Simulation summary

We ran HSE06 ΔSCF on a Ga atom (bonded to 3 N at 1.87 Å; 2.4 Å from the defect's centre; 1.7 Å into the Al0.25Ga0.75N from the interface at the Ga face (0001) of GaN) at an N vacancy (charge +3; 1.0 Å into the Al0.25Ga0.75N from the interface at the Ga face (0001) of GaN) in a stack of pseudomorphic Al0.25Ga0.75N on GaN(0001) (remark: atoms' shifts narrowly missed their lab check; one small model of the interface; the alloy is an ordered stand-in) and found that its core-level Ga 2p binding-energy shift (relative to the same atom without the defect) is 1.97 eV.
We ran LAK ΔSCF on r²SCAN geometries on a Ga atom (with a share of the trapped electrons; neighbours O at 1.87, 1.99 and 2.01 Å; nearest metal Ga at 2.53 Å; 1.18 Å from the defect) at an O vacancy with one H 2.0 Å away (charge -1; as H on metal; the missing O was bonded to 3 Ga; the metals nearest to the vacant site are Ga at 1.2 Å, Ga at 1.5 Å, Ga at 2.9 Å, Ga at 3.3 Å and Ga at 3.5 Å) in amorphous gallium-zinc oxide (5:1 Ga:Zn) (remark: not checked against measurements; a learned potential made the glass; metals trap two of the electrons; includes a lasting rearrangement of the glass; without the cell's charged background, about 0.2 eV higher per unit of positive charge) and found that its core-level Ga 2p binding-energy shift (relative to its element's mean in the defect-free film) is -0.33 eV.
When a Ga atom (neighbours O at 1.81, 1.87 and 1.90 Å; H at 1.59 Å; nearest metal Ga at 3.12 Å; 1.59 Å from the defect) at an O vacancy holding one H (charge +1; as H on metal; the missing O was bonded to 3 Ga; nearest metals Ga at 2.0 Å, Ga at 2.0 Å, Ga at 2.2 Å, Ga at 3.1 Å and Ga at 3.3 Å) in amorphous Ga2O3 is calculated with LAK ΔSCF on r²SCAN geometries (remark: not checked against measurements; a learned potential made the glass; without the cell's charged background, about 0.2 eV higher per unit of positive charge), the core-level Ga 2p binding-energy shift (relative to its element's mean in the defect-free film) is 0.02 eV.
We ran HSE06 ΔSCF on r²SCAN geometries on a Ga atom (neighbours O at 1.83, 1.87 and 1.95 Å; H at 1.53 Å; nearest metal Zn at 2.78 Å; 1.53 Å from the defect) at an O vacancy with one H 3.1 Å away (charge -1; as H on metal; the missing O was bonded to 1 Ga and 2 Zn; the metals nearest to the vacant site are Zn at 1.6 Å, Ga at 1.6 Å, Zn at 2.2 Å, Zn at 2.6 Å and In at 3.3 Å) in amorphous In-Ga-Zn oxide (In:Ga:Zn = 2:1:1) (remark: not checked against measurements; a learned potential made the glass; the structure isn't a minimum in HSE06; it may ionize in a larger cell; metals trap two of the electrons, and in HSE06 such forms are almost never as stable as charge +1; without the cell's charged background, about 0.2 eV higher per unit of positive charge) and found that its core-level Ga 2p binding-energy shift (relative to its element's mean in the defect-free film) is 0.21 eV.
We ran r²SCAN ΔSCF on the In–Ga complex (In<sub>Ga</sub>–Ga<sub>i</sub>) in GaN (charge +1, atom: Ga with 3 N at 1.90 to 2.13 Å and 5 Ga at 2.24 to 2.64 Å, part of the defect) (remark: such values missed their lab check, which had only other elements) and found that its core-level Ga 2p binding-energy shift (relative to the perfect crystal) is 0.45 eV, its initial-state part of the Ga 2p shift (relative to the perfect crystal) is 0.98 eV and its final-state (screening) part of the Ga 2p shift (relative to the perfect crystal) is -0.53 eV.
When a Ga atom (bonded to 5 O at 1.84 to 2.08 Å; 2.5 Å from the defect's centre; 5.7 Å into the amorphous InGa3Zn2O8 from the other interface) at an O vacancy with added 2 H (charge +4; 6.2 Å into the amorphous InGa3Zn2O8 from the interface) in a stack of amorphous HfO<sub>2</sub> film on amorphous InGa<sub>3</sub>Zn<sub>2</sub>O<sub>8</sub> is calculated with r²SCAN ΔSCF on HSE06 geometries (remark: atoms' shifts narrowly missed their lab check; one small model of the interface; includes a wider rearrangement of the stack; atoms move off their sites; the passivant doesn't stay bonded at the defect), the core-level Ga 2p binding-energy shift (relative to the same atom without the defect) is 0.56 eV.
When a Ga atom (neighbours O at 1.87, 1.88, 1.91, 1.94 and 2.30 Å; nearest metal Zn at 2.98 Å; 2.84 Å from the defect) at interstitial H (charge +1; as a hydroxyl; nearest metals Ga at 2.3 Å, In at 2.5 Å, In at 2.5 Å, Ga at 2.6 Å and Ga at 2.8 Å) in amorphous oxide with a metal composition of In:Ga:Zn = 1:4:1 is calculated with r²SCAN ΔSCF (remark: not checked against measurements; a learned potential made the glass; without the cell's charged background, about 0.2 eV higher per unit of positive charge), the core-level Ga 2p binding-energy shift (relative to its element's mean in the defect-free film) is 0.47 eV.
When the nearest metal to an H on metal at an O vacancy holding one H (charge +1) in amorphous oxide with a metal composition of In:Ga:Zn = 4:1:1 is calculated with LAK ΔSCF on r²SCAN geometries (remark: not checked against measurements; a learned potential made the glass; without the cell's charged background, about 0.2 eV higher per unit of positive charge), the core-level Ga 2p binding-energy shift (relative to its element's mean in the defect-free film, mean over 6 sites where that is Ga) is 0.15 eV, the core-level Ga 2p binding-energy shift (relative to its element's mean in the defect-free film, lowest of 6 sites where that is Ga) is -0.03 eV and the core-level Ga 2p binding-energy shift (relative to its element's mean in the defect-free film, highest of 6 sites where that is Ga) is 0.54 eV.
We ran HSE06 ΔSCF on a Ga atom (bonded to 3 N at 1.87 to 1.89 Å; 3.1 Å from the defect's centre; 1.1 Å into the GaN from the interface at the Ga face (0001) of GaN) at an O vacancy with added F (charge +1; 1.0 Å into the amorphous SiO2 from the interface at the Ga face (0001) of GaN) in a stack of SiO2 on the polar faces of GaN (remark: atoms' shifts narrowly missed their lab check; one small model of the interface) and found that its core-level Ga 2p binding-energy shift (relative to the same atom without the defect) is 0.73 eV.
We ran r²SCAN ΔSCF on a Ga atom (neighbours O at 1.82, 1.83, 1.83 and 1.89 Å; nearest metal Ga at 3.31 Å; 2.41 Å from the defect) at interstitial H (charge +1; as a hydroxyl; nearest metals Ga at 2.4 Å, Ga at 2.5 Å, Ga at 3.2 Å, Ga at 3.2 Å and In at 3.5 Å) in amorphous In-Ga-Zn oxide (In:Ga:Zn = 2:3:1) (remark: not checked against measurements; a learned potential made the glass; includes a lasting rearrangement of the glass; without the cell's charged background, about 0.2 eV higher per unit of positive charge) and found that its core-level Ga 2p binding-energy shift (relative to its element's mean in the defect-free film) is 0.09 eV.
We ran r²SCAN ΔSCF on a Ga atom (neighbours O at 1.83, 1.89 and 1.90 Å; H at 1.57 Å; nearest metal Ga at 3.12 Å; 1.57 Å from the defect) at interstitial H (charge -1; as H on metal; nearest metals Ga at 1.6 Å, Ga at 2.2 Å, Ga at 2.6 Å, In at 2.8 Å and Ga at 3.1 Å) in amorphous indium-gallium oxide (1:2 In:Ga) (remark: not checked against measurements; a learned potential made the glass; usually not the lowest form at this charge; without the cell's charged background, about 0.2 eV higher per unit of positive charge) and found that its core-level Ga 2p binding-energy shift (relative to its element's mean in the defect-free film) is -0.55 eV.
When a Ga atom (neighbours O at 1.83, 1.85 and 1.87 Å; H at 1.63 Å; nearest metal Ga at 2.98 Å; 1.63 Å from the defect) at an O vacancy holding one H (charge +1; as H on metal; the missing O was bonded to 2 Ga and 1 Zn; nearest metals Ga at 1.8 Å, Zn at 1.9 Å, Ga at 2.8 Å, Ga at 3.2 Å and In at 3.5 Å) in amorphous oxide with a metal composition of In:Ga:Zn = 10:1:1 is calculated with r²SCAN ΔSCF (remark: not checked against measurements; a learned potential made the glass; without the cell's charged background, about 0.2 eV higher per unit of positive charge), the core-level Ga 2p binding-energy shift (relative to its element's mean in the defect-free film) is -0.03 eV.
We ran HSE06 ΔSCF on a Ga atom (bonded to 4 O at 1.81 to 1.90 Å; 4.0 Å from the defect's centre; 3.0 Å into the amorphous InGaZnO4 from the interface) at an O vacancy with added H (charge +3; 3.0 Å into the amorphous InGaZnO4 from the interface) in a stack of amorphous SiO<sub>2</sub> film on amorphous InGaZnO<sub>4</sub> (remark: atoms' shifts narrowly missed their lab check; one small model of the interface; includes a wider rearrangement of the stack; an unsure alignment; atoms move off their sites; the passivant doesn't stay bonded at the defect) and found that its core-level Ga 2p binding-energy shift (relative to the same atom without the defect) is 0.03 eV.
We ran r²SCAN ΔSCF on the N–vacancy complex (N<sub>P</sub>–V<sub>P</sub>) in GaP (charge +3, atom: Ga with 1 N at 1.95 Å and 2 P at 2.34 Å, 2.0 Å from the defect) (remark: such values missed their lab check, which had only other elements; one k-point can split like atoms by about 0.3 eV) and found that its core-level Ga 2p binding-energy shift (relative to the perfect crystal) is 1.68 eV, its initial-state part of the Ga 2p shift (relative to the perfect crystal) is 1.56 eV and its final-state (screening) part of the Ga 2p shift (relative to the perfect crystal) is 0.12 eV.
When a metal with a share of the trapped electrons at interstitial H (charge -1; with two electrons trapped on metals) in amorphous Ga-Zn oxide (Ga:Zn = 1:1) is calculated with LAK ΔSCF on r²SCAN geometries (remark: not checked against measurements; a learned potential made the glass; without the cell's charged background, about 0.2 eV higher per unit of positive charge; some sites may ionize in a larger cell; most sites include a lasting rearrangement of the glass), the core-level Ga 2p binding-energy shift (relative to its element's mean in the defect-free film, mean over 38 sites where that is Ga) is -0.53 eV, the core-level Ga 2p binding-energy shift (relative to its element's mean in the defect-free film, lowest of 38 sites where that is Ga) is -1.10 eV, the core-level Ga 2p binding-energy shift (relative to its element's mean in the defect-free film, highest of 38 sites where that is Ga) is 0.11 eV, the core-level Zn 2p binding-energy shift (relative to its element's mean in the defect-free film, mean over 27 sites where that is Zn) is -0.14 eV, the core-level Zn 2p binding-energy shift (relative to its element's mean in the defect-free film, lowest of 27 sites where that is Zn) is -0.80 eV and the core-level Zn 2p binding-energy shift (relative to its element's mean in the defect-free film, highest of 27 sites where that is Zn) is 0.68 eV.
When the Ca–Ga complex (Ca<sub>Al</sub>–Ga<sub>Al</sub>) in α-Al<sub>2</sub>O<sub>3</sub> (charge -1, atom: Ga with 6 O at 1.88 to 2.12 Å, part of the defect) is calculated with r²SCAN ΔSCF (remark: such values missed their lab check, which had only other elements), the core-level Ga 2p binding-energy shift (relative to Ga on Al's site at charge 0) is -0.46 eV, the initial-state part of the Ga 2p shift (relative to Ga on Al's site at charge 0) is -0.45 eV and the final-state (screening) part of the Ga 2p shift (relative to Ga on Al's site at charge 0) is -0.01 eV.
We ran PBEsol ΔSCF on HSE06 geometries on a Ga atom (bonded to 4 O at 1.92 to 2.09 Å and 1 Zn at 2.56 Å; 1.6 Å from the defect's centre; 5.4 Å into the amorphous InGa3Zn2O8 from the interface) at an O vacancy (charge 0; 6.5 Å into the amorphous InGa3Zn2O8 from the interface) in a stack of amorphous Al<sub>2</sub>O<sub>3</sub> film on amorphous InGa<sub>3</sub>Zn<sub>2</sub>O<sub>8</sub> (remark: atoms' shifts narrowly missed their lab check; one small model of the interface) and found that its core-level Ga 2p binding-energy shift (relative to the mean line inside the amorphous InGa3Zn2O8 without the defect) is -0.53 eV, its initial-state part of the Ga 2p shift (relative to the mean line inside the amorphous InGa3Zn2O8 without the defect) is 0.13 eV and its final-state (screening) part of the Ga 2p shift (relative to the mean line inside the amorphous InGa3Zn2O8 without the defect) is -0.66 eV.
When a Ga atom (neighbours O at 1.82, 1.85 and 1.87 Å; H at 1.57 Å; nearest metal In at 3.24 Å; 1.57 Å from the defect) at interstitial H (charge -1; as H on metal; nearest metals Ga at 1.6 Å, In at 2.4 Å, In at 3.1 Å, In at 3.3 Å and Ga at 3.6 Å) in amorphous In-Ga oxide (In:Ga = 3:1) is calculated with LAK ΔSCF on r²SCAN geometries (remark: not checked against measurements; a learned potential made the glass; usually not the lowest form at this charge; includes a lasting rearrangement of the glass; without the cell's charged background, about 0.2 eV higher per unit of positive charge), the core-level Ga 2p binding-energy shift (relative to its element's mean in the defect-free film) is 0.04 eV.